DFT results

compound	space group	system	method	result
Mg2CrIr5B2	P4/mbm, tetragonal	-	r2SCAN	Cr-3d N(E_F) per eV per Cr atom 0.35; Ir-5d N(E_F) per eV per Ir atom 0.19; B-2p N(E_F) per eV per B atom 0.12
TlCrVCl6	P-31c, trigonal	-	r²SCAN+U+rVV10	size of the spin moment per chromium atom with spin-orbit interaction included 2.82 μB; size of the spin moment per vanadium atom with spin-orbit interaction included 2.45 μB; net spin moment with SOC 6.00 μB per formula unit
Ca3NiSn4	Pmmn, orthorhombic	-	r2SCAN	average net Bader charge per Ca atom 1.34 e; average net Bader charge per Ni atom -0.80 e; average net Bader charge per Sn atom -0.80 e
ErVB4	Pbam, orthorhombic	-	r2SCAN	avg. Bader vol. (Er) 12.9 Å³; avg. Bader vol. (V) 9.0 Å³; avg. Bader vol. (B) 9.2 Å³
Ca2Pt2Sb	C2/c, monoclinic	-	r2SCAN	imaginary part of the interband dielectric function at 3 eV 11; imaginary part of the interband dielectric function at 5 eV 7.5
Ba2IrPtAl4	Amm2	-	r2SCAN	imaginary part of the interband dielectric function at 3 eV 7.7; imaginary part of the interband dielectric function at 5 eV 5.6
Sr2CdZnO2S2	P3m1, trigonal	-	r2SCAN	energy separation between the two highest valence bands 0.00 eV
Ni21Ga2B6	Fm-3m, cubic	-	r2SCAN	Ni-3d N(E_F) per eV per Ni atom 0.63; Ga-4s N(E_F) per eV per Ga atom 0.045; Ga-4p N(E_F) per eV per Ga atom 0.17; B-2p N(E_F) per eV per B atom 0.13
C7H6N4	P21/c	-	r²SCAN+rVV10	m*_h,a 1.3 m_e; hole effective mass along the b axis 45 m_e
Y3IrPt2Zn3	P-62m, hexagonal	193Ir Mössbauer effect	r2SCAN	Ir Mössbauer isomer shift with respect to iridium metal 1.21 mm/s
C15H12Br2N2O3	Cc, monoclinic	-	r²SCAN+rVV10	V/N 10.6 Å³ per atom
Li4FeRhO6	C2	-	HSE06	maximum absolute local magnetic moment on Fe (atomic-sphere integration) 3.89 μB; maximum absolute local magnetic moment on Rh (atomic-sphere integration) 0.91 μB